DFT results

## clean (0001) surface of β-Si3N4, surface N atom (bonded to 2 Si, and to Si of the adsorbate; 0.2 Å below the adsorbate-free surface's top heavy atom) beside reacted SiMe3(NHSiMe3) (split into C5H16NSi2 (on N and Si) and CH3 (on Si)), surface coverage 0.67 nm⁻²
r²SCAN ΔSCF on r²SCAN+rVV10 geometries results
remark: its lab check passed, but had no case like this; the surface is metastable, as it has a lower form; other products may be lower
N 1s core-level binding energy (CLBE, from the surface's pre-adsorption vacuum level, aligned to one measured peak): 403.09 eV
ΔBE(N 1s) vs. the substrate peak: 0.46 eV
ΔBE_initial(N 1s) vs. substrate peak: 0.41 eV
N 1s final-state shift vs. the substrate line: 0.05 eV

## amorphous Al2O3 with a surface OH density of 7.2 nm⁻², N atom (in C12H31MoN4; bonded to H, 2 C and Mo; donating an H bond to O) of reacted Mo(NtBu)2(NMe2)2 (turned into C12H31MoN4 (with H from the slab, on O)), surface coverage 0.45 nm⁻²
r²SCAN ΔSCF on r²SCAN+rVV10 geometries results
remark: its lab check passed, but had no case like this; one small patch, and a learned potential made the glass; the surface is metastable, as it has a lower form; other products may be lower
N 1s core-level binding energy (CLBE, from the surface's pre-adsorption vacuum level, aligned to one measured peak): 405.04 eV

## hydroxylated monoclinic HfO2 (-111) facet with 2.3 terminal OH and 2.3 μ-OH groups per nm², N atom (bonded to 2 C and Mo, and to Hf of the surface; one of 2 alike) of intact adsorbed Mo(NtBu)2(NMe2)2, surface coverage 0.57 nm⁻²
HSE06 ΔSCF on r²SCAN+rVV10 geometries results
remark: its lab check passed, but had no case like this
N 1s core-level binding energy (CLBE, from the surface's pre-adsorption vacuum level, aligned to one measured peak): 402.87 eV

## clean AlN(10-10) surface, N atom (in C10H24N3W; bonded to 2 C and W, and to Al of the surface) of reacted W(NtBu)2(NMe2)2 (split into C10H24N3W (on Al and N) and C2H6N (on Al)), surface coverage 0.59 nm⁻²
PBEsol ΔSCF on r²SCAN+rVV10 geometries results
remark: its lab check passed, but had no case like this; other products may be lower
N 1s core-level binding energy (CLBE, from the surface's pre-adsorption vacuum level, aligned to one measured peak): 404.11 eV
ΔBE(N 1s) vs. the substrate peak: 2.76 eV